Crystal	Symmetry	Functional	Result
C11H8CdClN3S	P-1	r²SCAN with spin–orbit coupling	valence-band spin splitting 0.00 meV; valence-band spin-splitting strength αv 0.00 eV Å; energy separation of the spin-split conduction bands 0.00 meV; coefficient α of the linear-in-k spin splitting in the conduction band 0.00 eV Å
cubic NiMgBaH4	P213, no. 198	r²SCAN with spin–orbit coupling	valence-band spin splitting 13 meV; energy separation of the spin-split conduction bands 9 meV; coefficient α of the linear-in-k spin splitting in the conduction band 0.17 eV Å
monoclinic C26H36N2O10Zn	C2, no. 5	r²SCAN with spin–orbit coupling	valence-band spin splitting 0.00 meV; energy separation of the spin-split conduction bands 0.00 meV
orthorhombic zirconium trisulfide	Cmcm, no. 63	r²SCAN with spin–orbit coupling	valence-band spin splitting 0.00 meV; valence-band spin-splitting strength αv 0.00 eV Å; energy separation of the spin-split conduction bands 0.00 meV; coefficient α of the linear-in-k spin splitting in the conduction band 0.00 eV Å
monoclinic IrBi3S6	P21/m, no. 11	r²SCAN with spin–orbit coupling	valence-band spin splitting 0.00 meV; valence-band spin-splitting strength αv 0.00 eV Å; energy separation of the spin-split conduction bands 0.00 meV; coefficient α of the linear-in-k spin splitting in the conduction band 0.00 eV Å
NbOBr2Cl	C2	r²SCAN with spin–orbit coupling	valence-band spin splitting 19 meV; valence-band spin-splitting strength αv 0.12 eV Å; energy separation of the spin-split conduction bands 5 meV
monoclinic C6H6O2S	P21/c, no. 14	r²SCAN with spin–orbit coupling	valence-band spin splitting 0.00 meV; valence-band spin-splitting strength αv 0.00 eV Å; energy separation of the spin-split conduction bands 0.00 meV; coefficient α of the linear-in-k spin splitting in the conduction band 0.00 eV Å
monoclinic C5H7N3S	P21/c, no. 14	r²SCAN with spin–orbit coupling	valence-band spin splitting 0.00 meV; valence-band spin-splitting strength αv 0.00 eV Å; energy separation of the spin-split conduction bands 0.00 meV; coefficient α of the linear-in-k spin splitting in the conduction band 0.00 eV Å
monoclinic Sr3As2F	C2/c, no. 15	r²SCAN with spin–orbit coupling	valence-band spin splitting 0.00 meV; valence-band spin-splitting strength αv 0.00 eV Å; energy separation of the spin-split conduction bands 0.00 meV; coefficient α of the linear-in-k spin splitting in the conduction band 0.00 eV Å
orthorhombic zinc chromate	Cmcm, no. 63	r²SCAN with spin–orbit coupling	valence-band spin splitting 0.00 meV; valence-band spin-splitting strength αv 0.00 eV Å; energy separation of the spin-split conduction bands 0.00 meV; coefficient α of the linear-in-k spin splitting in the conduction band 0.00 eV Å
orthorhombic ReYNa2N4	I212121, no. 24	r²SCAN with spin–orbit coupling	valence-band spin splitting 8 meV; energy separation of the spin-split conduction bands 0.00 meV
triclinic CuC3H6S3I	P-1, no. 2	r²SCAN with spin–orbit coupling	valence-band spin splitting 0.00 meV; valence-band spin-splitting strength αv 0.00 eV Å; energy separation of the spin-split conduction bands 0.00 meV; coefficient α of the linear-in-k spin splitting in the conduction band 0.00 eV Å
hexagonal AuK3Cs2P2	P63/mmc, no. 194	r²SCAN with spin–orbit coupling	valence-band spin splitting 0.00 meV; valence-band spin-splitting strength αv 0.00 eV Å; energy separation of the spin-split conduction bands 0.00 meV; coefficient α of the linear-in-k spin splitting in the conduction band 0.00 eV Å
C3H2KN5O5	P21/c	r²SCAN with spin–orbit coupling	valence-band spin splitting 0.00 meV; valence-band spin-splitting strength αv 0.00 eV Å; energy separation of the spin-split conduction bands 0.00 meV; coefficient α of the linear-in-k spin splitting in the conduction band 0.00 eV Å
monoclinic Li6NaRbSi2O8	C2/m, no. 12	r²SCAN with spin–orbit coupling	valence-band spin splitting 0.00 meV; valence-band spin-splitting strength αv 0.00 eV Å; energy separation of the spin-split conduction bands 0.00 meV; coefficient α of the linear-in-k spin splitting in the conduction band 0.00 eV Å
monoclinic LiKCN2	P2/c, no. 13	r²SCAN with spin–orbit coupling	valence-band spin splitting 0.00 meV; valence-band spin-splitting strength αv 0.00 eV Å; energy separation of the spin-split conduction bands 0.00 meV; coefficient α of the linear-in-k spin splitting in the conduction band 0.00 eV Å
monoclinic BiCs3F6	P21/c, no. 14	r²SCAN with spin–orbit coupling	valence-band spin splitting 0.00 meV; valence-band spin-splitting strength αv 0.00 eV Å; energy separation of the spin-split conduction bands 0.00 meV; coefficient α of the linear-in-k spin splitting in the conduction band 0.00 eV Å
orthorhombic C3H4N6O4	Pna21, no. 33	r²SCAN with spin–orbit coupling	valence-band spin splitting 0.00 meV; energy separation of the spin-split conduction bands 0.00 meV
orthorhombic sodium aluminium hydride	Cmcm, no. 63	r²SCAN with spin–orbit coupling	valence-band spin splitting 0.00 meV; valence-band spin-splitting strength αv 0.00 eV Å; energy separation of the spin-split conduction bands 0.00 meV; coefficient α of the linear-in-k spin splitting in the conduction band 0.00 eV Å
TeO2	P-1	r²SCAN with spin–orbit coupling	valence-band spin splitting 0.00 meV; valence-band spin-splitting strength αv 0.00 eV Å; energy separation of the spin-split conduction bands 0.00 meV; coefficient α of the linear-in-k spin splitting in the conduction band 0.00 eV Å
rhombohedral AlInF6	R-3, no. 148	r²SCAN with spin–orbit coupling	valence-band spin splitting 0.00 meV; valence-band spin-splitting strength αv 0.00 eV Å; energy separation of the spin-split conduction bands 0.00 meV; coefficient α of the linear-in-k spin splitting in the conduction band 0.00 eV Å
monoclinic C3H7N9O	P21/c, no. 14	r²SCAN with spin–orbit coupling	valence-band spin splitting 0.00 meV; valence-band spin-splitting strength αv 0.00 eV Å; energy separation of the spin-split conduction bands 0.00 meV; coefficient α of the linear-in-k spin splitting in the conduction band 0.00 eV Å
UO3	I41/amd	r²SCAN with spin–orbit coupling	valence-band spin splitting 0.00 meV; valence-band spin-splitting strength αv 0.00 eV Å; energy separation of the spin-split conduction bands 0.00 meV; coefficient α of the linear-in-k spin splitting in the conduction band 0.00 eV Å
monoclinic sodium hydroxide	P21/m, no. 11	r²SCAN with spin–orbit coupling	valence-band spin splitting 0.00 meV; valence-band spin-splitting strength αv 0.00 eV Å; energy separation of the spin-split conduction bands 0.00 meV; coefficient α of the linear-in-k spin splitting in the conduction band 0.00 eV Å